Computed values

rutile SnO2 in P42/mnm, In on Sn's site next to Sb on Sn's site, charge 0, atom: In with 6 O at 2.11 to 2.19 Å, part of the defect | r²SCAN ΔSCF (remark: such values missed their lab check, which had only other elements) | In 3d BE shift referenced to the indium-on-tin defect with charge -1: 0.52 eV | initial-state contribution to the In 3d core-level shift relative to substitutional In on the Sn site in charge state -1: 0.53 eV | In 3d XPS shift due to final-state effects (referenced to indium substituting for tin in the -1 charge state): -0.01 eV
gaseous AgCl(PH3), name: chloro(phosphine)silver | r²SCAN-D4//ωB97X-D3(BJ) (remark: not checked against measurements) | vertical ionization energy: 9.36 eV | ionization energy (adiabatic): 9.32 eV | vertical EA: 0.25 eV | EA_adiab: 0.52 eV | anion vertical electron detachment energy (VEDE): 1.20 eV
AlMe2Cl adsorbed on Si0.5Ge0.5(100)-(2×1), with one H on each dimer atom, molecular adsorption, coverage 0.82 nm⁻² | RPA@PBEsol//r²SCAN+rVV10 (remark: not checked against measurements; one random arrangement of the alloy; counts from the monomer, though the vapour can be largely dimers) | adsorption energy (negative if bound): -0.52 eV
amorphous Al2O3 with 7.2 OH per nm² plus the O-WF5* groups left by O-H* + WF6 → O-WF5* + HF, H2 adsorbed, supercell area of 1.11 nm² | optB88-vdW//r²SCAN+rVV10 (remark: not checked against measurements; one patch of a glass that a learned potential made; the precursor's own reaction is doubtful; the slab has a lower form) | energy of molecular adsorption, with negative values meaning bound: -0.16 eV
one added water molecule (whole or as two hydroxyls) in amorphous Ga-Zn oxide (Ga:Zn = 2:1), at a site beside a void where it rests at charge 0 as two hydroxyls, with O bonded to Zn at 1.98 Å, Zn at 2.31 Å, and O bonded to Ga at 1.91 Å, Zn at 1.98 Å, Fermi level at the conduction band minimum, against water vapour | r²SCAN (remark: a learned potential made the glass; not checked against measurements, and a related check on crystals missed; without dispersion; one site in one model; includes a lasting rearrangement of the glass) | formation energy in charge state 0: -0.75 eV
gaseous WF5(OiPr), name: pentafluoro(isopropoxo)tungsten | r²SCAN-D4//ωB97X-D3(BJ) (remark: not checked against measurements) | vertical ionization energy: 11.41 eV | vertical EA: 1.39 eV | EA_adiab: 1.99 eV | anion vertical electron detachment energy (VEDE): 2.50 eV
Al–Ir pair (neutral atoms, isolated), lowest state found, impact parameter b = 0, vs. Ecm | scalar-relativistic LDA (remark: not checked against measurements; lacks spin-orbit coupling, which matters here) | distance of closest approach r0 at E = 1 eV: 1.642 Å | distance of closest approach r0 at E = 3 eV: 1.584 Å | distance of closest approach r0 at E = 10 eV: 1.448 Å | distance of closest approach r0 at E = 30 eV: 1.260 Å | distance of closest approach r0 at E = 100 eV: 1.018 Å
elementary step CH3NH2* + * → CH2NH2* + H* on θ-CuAl2(001) with Al termination | rev-vdW-DF2 (remark: this method missed its lab check) | transition-state energy relative to the adsorbed reactant: 1.56 eV | TS energy vs. gas-phase reactant: 0.44 eV
α-quartz SiO2 in P3221, Ge on Si's site next to interstitial F, charge -1, atom: O with 1 Si at 1.62 Å and 1 Ge at 1.79 Å, 1.8 Å from the defect | r²SCAN | ground-state Bader charge of O: -1.46 e | change in O Bader charge relative to the perfect crystal: 0.17 e
gas-phase dissociation GeCl2(SMe2) → GeCl(SMe2) + Cl | r²SCAN-D4//ωB97X-D3(BJ) (remark: not checked against measurements) | bond strength (BDE, 0 K): 4.00 eV
zinc-blende GaP in F-43m, interstitial H, charge +1 | GGA-PBEsol (remark: rough, as an atom is too loosely held to be harmonic) | H–P stretching force constant for the nearest P atom: 16.3 eV/Å² | H–Ga stretching force constant for the nearest Ga atom: 1.1 eV/Å² | k_stretch(H–Ga) for the 2nd–4th closest Ga atoms to H: 0.2 eV/Å² | k_stretch(H–P) for the 2nd–4th closest P atoms to H: 0.4 eV/Å²
protonolysis reaction Rh(CH2CHCH2)(CO)2(g) + HI(g) → RhI(CO)2(g) + CH3CHCH2(g) | PBE0-D3(BJ)//ωB97X-D3(BJ) (remark: the same calculation in ωB97M-V missed its lab check on activation energies) | relative enthalpy ΔH of the singlet TS in step 1 of 2 at 298 K (separated reactants as zero): 7.4 kJ mol⁻¹
TiSi2 in Cmcm, jump of one host Ti atom into a neighboring Ti vacancy, 3.57 Å jump with fractional vector 0, 0, 1 | LAK + a wind-force scattering model (remark: the same calculation in r2SCAN missed its lab check; its sign is often wrong in transition metals) | K (= Z*w·ρ, j ∥ jump direction, negative along the electron flow): -331 uOhm cm
O-covered TiN(111) (1 ML O in the sites the next N layer would occupy), 1/3 of the O carrying H, isopropoxodimethylaluminium adsorbed, supercell area of 0.93 nm² | r²SCAN+rVV10 | closest C···H contact, C of the molecule to H of the surface: 2.16 Å | q_Bader of the adsorbed molecule: 0.04 e
a free-standing (001) film of 2 cation layers cut from polar orthorhombic (Pca21) Hf0.5Zr0.5O2, polar axis c, Hf and Zr in alternate planes, with 2 H2O taken up on each face and 1 × (H⁺ taken off on the positive face and H⁺ added on the negative face) per 26 Å² cell | PBEsol on r²SCAN+rVV10 geometries (remark: not checked against measurements; rough, as the bare film leaves this phase) | cumulative H2O adsorption energy per cell on the initially bare film (negative if energetically favoured): -5.227 eV
monoclinic HfO2(-111) ALD starting surface with 2.3 terminal hydroxyls and 2.3 bridging hydroxyls (OH) per nm², reaction O-H* + WF6 → O-WF5* + HF (first ligand exchange), surface supercell of 1.31 nm² | ωB97M-V//r²SCAN+rVV10 (remark: not checked against measurements; includes a rearrangement after desorption; other bonds change too) | E_des of the gaseous product: -0.15 eV
HF on Ta-ended bare θ-TaN(0001), coverage 1.12 per nm², reacted: split into F (on Ta) and H (on Ta), 1 F-H bond opened | rev-vdW-DF2 (remark: the same calculation in r2SCAN+rVV10 missed its lab check; the surface is metastable, as it has a lower form) | reactive adsorption energy from the gas (negative if exothermic): -3.42 eV
monoclinic (P21/c) HfO2 with Y on 3.12% of the cation sites and F on 1.56% of the anion sites, stress-free, one quasi-random Hf31YO63F cell | HSE06 on r²SCAN+rVV10 geometries (remark: not checked against measurements) | energy referenced to the polar Pca21 structure: -66.2 meV per formula unit
clean (110)-oriented NiAl surface, surface Al atom (bonded to 6 Ni and 3 Al, and to Cl of the adsorbate; 0.1 Å above the adsorbate-free surface's top heavy atom; one of 4 alike) beside intact adsorbed ZrCl4, adsorbate coverage of 1.08 per nm² | r²SCAN ΔSCF on r²SCAN+rVV10 geometries (remark: its lab check passed, but had no case like this; its calibration, in a metal, may not carry over) | BE(Al 2p3/2) relative to the Fermi edge with single-line experimental calibration: 72.78 eV
Cl on O's site in amorphous In-Zn oxide (In:Zn = 1:1), mean over sites | DD-PBE0 (remark: a learned potential made the glass; not checked against measurements; some sites trap no further electrons; some of its traps are shallow in r2SCAN, and may ionise in a larger cell) | (1+/1−) defect level below the bottom of the conduction band: -0.75 eV
SiHMe3 adsorbed on bare AlN(10-10), coverage 1.08 per nm², intact | r²SCAN+rVV10 (remark: at best metastable, as a reacted form is lower in r2SCAN+rVV10) | adsorbate net charge from Bader analysis: -0.06 e | vacuum-level change caused by the adsorbate: -1.10 eV
pristine rhodium (111) substrate, N atom (in NH2; bonded to 2 H, and to 2 Rh of the surface; one of 2 alike) of the adsorbed product of the step N2H4 → NH2* + NH2* (N2H4 dissociates at its N-N bond), adsorbate coverage of 1.01 per nm² | r²SCAN ΔSCF on r²SCAN+rVV10 geometries (remark: the product may have lower forms) | BE(N 1s) relative to the Fermi edge with single-line experimental calibration: 398.04 eV
clean α-MoO3(010), ligand transfer O* + SF4 → O-SF3* + F*, which hands F to a top Mo atom (originally bonded to 6 O), cell area 1.29 nm² | transition-state theory on HSE06-D3(BJ)//r²SCAN+rVV10 (remark: not checked against measurements; a lower path may exist; the slab may be too thin) | log10 of the reaction rate per free site (s⁻¹) from the gas at 1 Torr and 150 °C: -8.7 | log10 of the reaction rate per free site (s⁻¹) from the gas at 1 Torr and 250 °C: -6.9 | log10 of the reaction rate per free site (s⁻¹) from the gas at 1 Torr and 350 °C: -5.7 | base-10 logarithm of the forward rate constant in s⁻¹ at 150 °C, with the adsorbed state as the initial state: 0.1 | base-10 logarithm of the forward rate constant in s⁻¹ at 250 °C, with the adsorbed state as the initial state: 2.2 | base-10 logarithm of the forward rate constant in s⁻¹ at 350 °C, with the adsorbed state as the initial state: 3.7
H* + MoI2* → HI* + MoI* on Si-terminated Mo3Si(110) | RPBE//rev-vdW-DF2 (remark: probably too high; only an estimate, as no saddle converged) | reaction barrier referenced to the separately adsorbed reactants: 1.42 eV
amorphous ternary oxide containing indium and zinc in a mole ratio of 1 to 2, In atom (neighbours O at 2.07, 2.09, 2.15, 2.34 and 2.36 Å; H at 2.18 Å; nearest metal Zn at 3.11 Å; 2.18 Å from the defect) at interstitial H (charge 0; as H on metal; nearest metals Zn at 1.8 Å, Zn at 2.0 Å, In at 2.2 Å, Zn at 3.1 Å and Zn at 3.1 Å) | LAK on r²SCAN geometries (remark: a learned potential made the glass; the structure isn't a minimum in HSE06; this form is never the stable one in HSE06) | s-like net spin within the atom's PAW radius: -0.006 electrons | p-electron spin moment of the atom within its PAW sphere: -0.003 electrons | d-orbital spin population in the atom's PAW sphere: 0.006 electrons
regular In-O bond near the boundary between an amorphous SiO2 layer and its amorphous InGaZnO4 underlayer (model 2), 0.4 Å into the amorphous SiO2 from interface 1, total charge 0, reaction: among the atoms of In-O + HCl, a step that breaks In-O, In-O and In-O and forms In-O, In-O, In-Cl and Zn-O | HISS (remark: one path at one site in one model; a more direct path may be much lower; an end point may not be fully relaxed; may include a change elsewhere in the stack; more than one step, with one saddle converged; not checked against measurements) | barrier for the forward reaction: 0.73 eV
gas-phase reaction ZnCl(NHiPr) → ZnCl + NHiPr | a collision-limit estimate on ωB97M-V//PBE0-D3(BJ) (remark: not checked against measurements) | upper bound on log10(k∞/s⁻¹) at 200 °C: -16.2 | upper bound on log10(k∞/s⁻¹) at 300 °C: -10.0 | upper bound on log10(k∞/s⁻¹) at 400 °C: -5.7
wurtzite AlN with Zn on 16.7% of the cation sites and Ti on 16.7% of the cation sites, (0001) film at +1% biaxial strain, one quasi-random Al32Zn8Ti8N48 cell, single domain | r²SCAN+rVV10 | clamped-ion e33: -0.65 C/m2 | internal-strain contribution to the piezoelectric constant e33: 2.55 C/m2 | clamped-ion elastic stiffness constant c33: 405 GPa
Σ53 (6-41)[11-2] symmetric tilt grain boundary in fcc Ir | PBEsol + Landauer transport (remark: the same calculation in r2SCAN missed its lab check) | area-normalized resistance: 0.534 fΩ m² | mean electron reflection probability: 52.2 % | area-normalised Landauer conductance, G/A: 0.9781 ×10¹⁵ S/m²
Ag adsorbed on free-standing monolayer 1T-SnS2 | r²SCAN+rVV10 + spin-orbit coupling (remark: a carrier spreads over the cell; such values missed their lab check) | (0/1−) defect level above the top of the valence band: 2.19 eV | (0/1−) defect level below the bottom of the conduction band: -0.23 eV | (0/-1) charge transition level relative to the vacuum level: -4.92 eV
amorphous phase of In-Ga-Zn-O with 5:1:6 cation stoichiometry, 36 Zn atoms, defect-free quenched configuration #4 | r²SCAN (remark: not checked against measurements; a learned potential made the glass) | mean Zn 1s core-level binding-energy shift in the initial-state approximation for the 28 sites bonded to 4 O, with respect to the mean of all Zn sites: 0.00 eV | mean Zn 1s core-level binding-energy shift in the initial-state approximation for the 8 sites bonded to 5 O, with respect to the mean of all Zn sites: -0.01 eV
gas-phase HfI2 fragmenting into HfI and atomic iodine | B2GP-PLYP-D3(BJ)//ωB97X-D3(BJ) (remark: not checked against measurements; includes a large, rough spin-orbit shift; spin-contaminated) | bond strength (BDE, 0 K): 3.93 eV